With LAK on r²SCAN geometries, we obtain for a Ga atom (bonded to 4 O; 2.92 Å from the defect) at an O vacancy holding one H (charge +1; as H on metal; the missing O was bonded to 2 Ga and 1 Zn; nearest metals Ga at 1.9 Å, Zn at 2.4 Å, Ga at 2.9 Å, Ga at 3.0 Å and In at 3.5 Å) in InGaZnO₄ in the amorphous state (remark: such values missed their lab check; a learned potential made the glass) a quadrupole coupling C_Q of ⁷¹Ga of 13.4 MHz.